1. Cl-covered Pd(100) at a coverage of 3.3 Cl atoms/nm², starting from the clean surface, reaction HCl(g) → Cl(surface) + 1/2 H2(g), 1.21 nm² cell: RPBE//r²SCAN+rVV10 (remark: r2SCAN+rVV10 missed its lab check; its electronic state is in doubt; r2SCAN+rVV10's magnetism here may be an artefact) mean energy change of the reaction on going from zero to this coverage -0.60 eV
2. rearranged form of bare C54-TiSi2(001), after adsorbing 0.6 Br per nm², reaction Br(g) → Br(surface), 1.57 nm² cell: rev-vdW-DF2//r²SCAN+rVV10 (remark: not checked against measurements; a rebuilt layer, which a real surface needn't reach) mean energy change of the reaction on going from zero to this coverage -3.51 eV
3. H-covered Nb(110) at a coverage of 1.1 H atoms/nm², starting from the clean surface, reaction H(g) → H(surface), 0.92 nm² cell: rev-vdW-DF2//r²SCAN+rVV10 (remark: r2SCAN+rVV10 missed its lab check) mean energy change of the reaction on going from zero to this coverage -3.36 eV
4. initially bare Cu(100), after adsorbing 15.8 S per nm², reaction H2S(g) → S(surface) + H2(g), 1.01 nm² cell: rev-vdW-DF2//r²SCAN+rVV10 (remark: r2SCAN+rVV10 missed its lab check; a rebuilt layer, which a real surface needn't reach) mean energy change of the reaction on going from zero to this coverage -0.76 eV
5. initially bare Ta(110), after adsorbing 19.6 O per nm², reaction H2O(g) → O(surface) + H2(g), 0.92 nm² cell: rev-vdW-DF2//r²SCAN+rVV10 (remark: r2SCAN+rVV10 missed its lab check; a rebuilt layer, which a real surface needn't reach) mean energy change of the reaction on going from zero to this coverage -2.19 eV
6. F-covered 4H-SiC(11-20) (bare starting surface, 11.2 F nm⁻²), reaction 1/2 F2(g) → F(surface), 1.07 nm² cell: r²SCAN+rVV10 (remark: this method missed its lab check on metals; a rebuilt layer, which a real surface needn't reach) mean energy change of the reaction on going from zero to this coverage -4.61 eV, mean differential reaction energy over the coverage step from 7.5 per nm² to this coverage -4.34 eV
7. initially bare hexagonal La2O3(0001), after replacing 3.3 O per nm² by 2 Cl each, reaction O(surface) + 2 HCl(g) → 2 Cl(surface) + H2O(g), 1.20 nm² cell: rev-vdW-DF2//r²SCAN+rVV10 (remark: not checked against measurements; a rebuilt layer, which a real surface needn't reach) mean energy change of the reaction on going from zero to this coverage -2.79 eV, mean differential reaction energy over the coverage step from 1.7 per nm² to this coverage -3.23 eV
8. TiO2-ended tetragonal SrTiO3(001) after HF adsorption at 2.5 per nm² on the bare surface, reaction HF(g) → HF(surface, split or whole), 1.21 nm² cell: rev-vdW-DF2//r²SCAN+rVV10 (remark: not checked against measurements; a rebuilt layer, which a real surface needn't reach) mean energy change of the reaction on going from zero to this coverage -1.81 eV, mean differential reaction energy over the coverage step from 0.8 per nm² to this coverage -1.76 eV
9. O-covered Rh(111) at a coverage of 16.1 O atoms/nm², starting from the clean surface, reaction 1/2 O2(g) → O(surface), 0.75 nm² cell: rev-vdW-DF2//r²SCAN+rVV10 (remark: r2SCAN+rVV10 missed its lab check; r2SCAN+rVV10's magnetism here may be an artefact) mean energy change of the reaction on going from zero to this coverage -1.35 eV, mean differential reaction energy over the coverage step from 12.1 per nm² to this coverage -0.47 eV
10. initially bare ZrN(100), after adsorbing 2.4 S per nm², reaction S(g) → S(surface), 0.84 nm² cell: rev-vdW-DF2//r²SCAN+rVV10 (remark: not checked against measurements) mean energy change of the reaction on going from zero to this coverage -4.64 eV
11. surface of amorphous Al2O3, initially clean, with HCl adsorbed at an areal density of 7.2 nm⁻², reaction HCl(g) → HCl(surface, split or whole), 1.11 nm² cell: RPBE//r²SCAN+rVV10 (remark: not checked against measurements; a rebuilt layer, which a real surface needn't reach; one patch of a glass that a learned potential made) mean energy change of the reaction on going from zero to this coverage -0.94 eV, mean differential reaction energy over the coverage step from 5.4 per nm² to this coverage -0.99 eV
12. I-covered W(110) at a coverage of 3.5 I atoms/nm², starting from the clean surface, reaction I(g) → I(surface), 0.85 nm² cell: r²SCAN+rVV10 (remark: this method missed its lab check) mean energy change of the reaction on going from zero to this coverage -3.77 eV